DFT results

(111)-oriented orthorhombic BaIrAs₂ surface (Cmcm)
functional: PBEsol
electron work function: 3.76 eV

KW3Te3 (R-3), (10-11) surface
functional: r2SCAN+rVV10
electron work function: 4.01 eV

(110)-oriented tetragonal Li₈Ca surface (I4/mmm)
functional: r2SCAN
electron work function: 3.01 eV

(0001)-oriented rhombohedral Zr₄Au₂C₃ surface (R3̄m)
functional: r2SCAN
electron work function: 3.52 eV

(001)-oriented tetragonal HfPt₅Al₂ surface (I4/mmm)
functional: r2SCAN
electron work function: 3.64 eV

(101)-oriented tetragonal Ni₂B surface (I4/mcm), non-spin-polarized
functional: r2SCAN
electron work function: 4.89 eV

(110)-oriented antifluorite Rh₂As surface
functional: r2SCAN+rVV10
electron work function: 4.80 eV

(101̄2)-oriented hexagonal SrCuSb surface (P6₃/mmc)
functional: r2SCAN+rVV10
electron work function: 3.37 eV

(001)-oriented monoclinic Co₃Ni₂Pt surface (C2)
functional: r2SCAN
electron work function: 5.08 eV

(112)-oriented tetragonal Cu₂NiSi surface (P4/nmm), non-spin-polarized
functional: r2SCAN
electron work function: 4.90 eV

(112̄1)-oriented hexagonal YNi₃Cu₂ surface (P6/mmm), non-spin-polarized
functional: r2SCAN
electron work function: 4.19 eV

(2̄12)-oriented triclinic Co₉Ga₈Sb₂ surface (P1̄)
functional: r2SCAN
electron work function: 4.52 eV

(111̄)-oriented monoclinic Sc₂Rh₃Al₉ surface (C2/c)
functional: r2SCAN
electron work function: 4.07 eV

SmCoGe2 (Immm), (103) surface, no spin
functional: r2SCAN
electron work function: 3.86 eV

(210)-oriented antiperovskite Ni₃InN surface, non-spin-polarized
functional: r2SCAN
electron work function: 4.63 eV

(0001)-oriented trigonal Ti₆Sn₂O surface (P3̄m1)
functional: r2SCAN
electron work function: 4.25 eV